{"formula": "bare (001) surface of C54-TiSi₂", "case": "surface Ti atom (bonded to 8 Si, and to Cl and Ta of the adsorbate; level with the adsorbate-free surface's top heavy atom; one of 2 alike) beside reacted TaCl5 (split into Cl4Ta (on Si and Ti) and Cl (on Ti)), coverage = 0.64/nm2", "xc": "r2SCAN on r2SCAN+rVV10 geometries", "remark": "the thin slab distorts; the surface is metastable, as it has a lower form; other products may be lower", "ground-state q_Bader(Ti) [e]": 1.33, "Bader charge on Ti in the core-hole state, including the charge of the hole [e]": 0.93}
{"formula": "bare TiN(100)", "case": "surface Ti atom (bonded to 5 N, and to N of the adsorbate; 0.1 Å below the adsorbate-free surface's top heavy atom; one of 2 alike) beside intact adsorbed SiMe2(NMe2)2, coverage 0.86 per nm²", "xc": "r2SCAN on r2SCAN+rVV10 geometries", "remark": "the hole is probably overscreened in this small cell", "Bader charge on Ti in the core-hole state, including the charge of the hole [e]": 1.47}
{"formula": "anatase TiO2", "sg": "I41/amd", "case": "vacancy of Ti next to interstitial H, charge -3", "xc": "r²SCAN", "Bader charge on a single Ti atom at 3.2 Å from the defect centre [e]": 2.30, "mean QTAIM charge q(Ti) of 2 atoms 3.3 Å from the centre of the defect [e]": 2.31, "Bader charge on a single Ti atom at 3.4 Å from the defect centre [e]": 2.29, "mean QTAIM charge q(O) of 2 atoms 3.5 Å from the centre of the defect [e]": -1.17, "Bader charge on a single O atom at 3.6 Å from the defect centre [e]": -1.18, "Bader charge on a single Ti atom at 4.1 Å from the defect centre [e]": 2.28}